Computed values

At the RPBE ΔSCF on r2SCAN+rVV10 geometries level, a surface Ti atom (bonded to 5 N, and to F of the adsorbate; 0.1 Å below the adsorbate-free surface's top heavy atom; one of 4 alike) beside intact adsorbed SiF4 on clean TiN(100) (surface coverage 0.86 nm⁻²) (remark: its lab check passed, but had no case like this) shows a core-level Ti 2p3/2 binding-energy shift (relative to the substrate's own line) of 0.05 eV.